According to DFT-r2SCAN, CuZnMg$_{5}$Ca (Imm2) has a mean Zn–neighbor distance (7 nearest neighbors) of 2.809 Å.